First-principles data

bare Ru(0001), surface Ru atom (bonded to 9 Ru, and to Cl of the adsorbate; level with the adsorbate-free surface's top heavy atom; one of 9 alike) beside the adsorbed product of the step MoCl5 → MoCl4* + Cl*, coverage 0.99 per nm² by PBEsol ΔSCF on r²SCAN+rVV10 geometries (remark: its lab check passed, but had no case like this; the product may have lower forms) -> Ru 3d5/2 binding energy (referenced to the Fermi level, calibrated to one measured line) 279.76 eV, ΔEB(Ru 3d5/2) relative to the substrate line -0.23 eV
N2H4* + O* → NH2NH* + OH* on Mo(110) (6.2 O/nm² precoverage), supercell area of 1.12 nm² by harmonic transition-state theory on RPBE//rev-vdW-DF2 -> 200 °C forward rate constant per site at unit coverages, log10(k/s⁻¹) 5.5, 300 °C forward rate constant per site at unit coverages, log10(k/s⁻¹) 6.7, 400 °C forward rate constant per site at unit coverages, log10(k/s⁻¹) 7.7, 300 °C reverse rate constant per site at unit coverages, log10(k/s⁻¹) 2.3
tetragonal rutile SnO2, Mg_Sn center, charge -1, spin 1/2, about Cs symmetry, nucleus: Sn with 6 O at 2.02 to 2.09 Å, 4.78 Å from the atom with the most spin, mean of 2 alike by HSE06 -> Voronoi spin population of the atom 0.000 electrons, d contribution to the site's PAW-sphere spin magnetisation 0.001 electrons
2×1 reconstruction of the clean Ge(001) surface, reaction Sn (adatom) + Ge (top layer) → Sn (top layer) + Ge (adatom) (incorporation of an adatom), 2.56 nm² supercell by RPBE//r²SCAN+rVV10 (remark: not checked against measurements) -> energy change on incorporation (negative if favorable) 0.13 eV
adsorbate-free Ta (110) facet, S atom (in C2H5S; bonded to C, and to 4 Ta of the surface) of reacted EtSH (split into C2H5S (on Ta) and H (on Ta)), coverage 0.81 × 10¹⁴ cm⁻² by r²SCAN ΔSCF on r²SCAN+rVV10 geometries (remark: its lab check passed, but had no case like this; other products may be lower) -> S 2p3/2 binding energy (referenced to the Fermi level, calibrated to one measured line) 163.04 eV
the reaction RuCl2* + H* → RuCl* + HCl* on Al-terminated RuAl(100) by RPBE//rev-vdW-DF2 (remark: only an estimate, as no saddle converged) -> activation barrier with respect to the separately adsorbed reactants 1.42 eV
proton dissociation step [In(CH3N5)(OH)(H2O)4]^2+ <=> [In(CH3N5)(OH)2(H2O)3]^+ + H^+ in water, ligand, in any protonation state: 5-aminotetrazolate by ωB97M-V/SMD//B3LYP-D4 with 12 explicit outer waters plus a DLPNO-CCSD(T) correction found without them (remark: the same calculation in ωB97M-V/SMD missed its lab check; the method's mean absolute error on like measurements is 1.9 log units) -> negative base-10 logarithm of the acid dissociation constant at 25 °C 6.6
silicon (100) surface, 2×1 dimer reconstruction, with one chlorine atom on each dimer atom, SiCl4 adsorbed, surface cell area 1.18 nm² by ωB97M-V//r²SCAN+rVV10 (remark: not checked against measurements) -> adsorption energy for molecular (undissociated) adsorption, negative if favourable -0.32 eV
the reaction CH4* → CH3* + H* on Rh(111) precovered with 4.0 CHC per nm², 1.01 nm² cell by RPBE//rev-vdW-DF2 (remark: not checked against measurements; the surface itself rearranges; the layer rearranges into a lower form than its reference) -> ΔE of reaction with adsorbates at infinite separation 0.58 eV
ferroelectric LiNbO3, Sn_Li center by HSE06 (remark: the host's gap is unsure) -> transition level (+3/+1) above Ev 4.18 eV, transition level (+3/+1) below Ec 1.05 eV
amorphous In-Zn oxide (In:Zn = 2:1), O atom (bonded to 1 In and 3 Zn; 3.61 Å from the defect) at interstitial H (charge -1; as a hydroxyl; nearest metals Zn at 2.5 Å, Zn at 2.6 Å, In at 2.6 Å, In at 2.6 Å and In at 2.8 Å) by r2SCAN (remark: not checked against measurements; a learned potential made the glass; it may ionize in a larger cell; metals trap two of the electrons, and in HSE06 such forms are almost never as stable as charge +1; includes a lasting rearrangement of the glass; without the cell's charged background, about 0.2 eV higher per unit of positive charge; with the core hole its sign may differ) -> O 1s XPS binding energy shift (initial-state approximation) referenced to the mean of all O sites in the defect-free film -0.29 eV, O 1s binding energy shift in the initial-state approximation, relative to the same atom without the defect -0.52 eV
reaction Si3H8(g) + e⁻ → Si2H5(g) + SiH3⁻(g) by r²SCAN-D4//ωB97X-D3(BJ) (remark: not checked against measurements) -> thermochemical reaction threshold ΔE(0 K) 1.69 eV
bond scission of adsorbed Al(CH3)3Cl that gives Al(CH3)3* and Cl* on cobalt (0001) by rev-vdW-DF2 (remark: this method missed its lab check; a bond is so stretched that an adsorbate may be little more than its pieces; only an estimate, as no saddle converged; a reactant or product has no intact minimum) -> activation energy from the adsorbed reactant 0.19 eV
gaseous SnBr3I, name: tribromoiodotin by B2GP-PLYP-D3(BJ)//ωB97X-D3(BJ) (remark: not checked against measurements) -> ionisation energy (vertical) 10.10 eV, adiabatic ionization energy (AIE) 9.71 eV, adiabatic electron affinity EA_ad 2.67 eV
H-covered AlN(000-1), reaction Al(CH3)3(g) + H* → Al(CH3)2* + CH4(g) (exchange with a surface group; the molecule's C atom bonds to the surface group's H atom, and the rest of the molecule stays on the surface) at a surface N atom, H on three top atoms in four, 1.00 nm² cell by ωB97M-V//r²SCAN+rVV10 (remark: not checked against measurements) -> adsorption energy prior to reaction, negative for binding -2.30 eV, reaction energy ΔE, separated reactants → separated products -1.70 eV, reaction energy excluding product desorption (separated reactants to adsorbed products) -1.90 eV, desorption energy E_des (gaseous product) 0.21 eV
gas-phase ion-pair formation e⁻ + SiF(OMe)2 → SiF(OMe)⁻ + OCH3⁺ (rearranged) + e⁻ by CCSD(T)//ωB97X-D3(BJ) (remark: not checked against measurements) -> thermochemical reaction threshold ΔE(0 K) 10.02 eV